DFT results

When the (Sn_Hf–F_O) defect complex in monoclinic HfO2 (charge 0, spin 1/2, on the O site with 3 Hf at a mean 2.08 Å, about C1 symmetry, nucleus: Hf with 7 O at 2.01 to 2.29 Å, 3.84 Å from the atom with the most spin) is calculated with HSE06 hybrid DFT (remark: this charge is never the stable one), the spin density integrated over the atom's Voronoi cell is 0.005 electrons and the Nd↑ − Nd↓ in the atom's PAW sphere is 0.005 electrons.